Calculated properties

PBEsol run on rhombohedral Pd2CuAl4 in R-3m finished: enthalpy of formation = -0.60 eV atom⁻¹
LDA run on MoPt3 in Pmmn (remark: doubtful: it includes the strain energy of another functional's geometry) finished: enthalpy of formation = -0.30 eV atom⁻¹